When the point defect N_i in cristobalite-like germanium diselenide [I-42d] is calculated with r²SCAN+rVV10, the nearest-neighbour N–Se distance, charge state +1 is 1.81 Å, the nearest-neighbour N–Se distance, charge state 0 is 1.81 Å and the nearest-neighbour N–Ge distance, charge state -1 is 1.89 Å.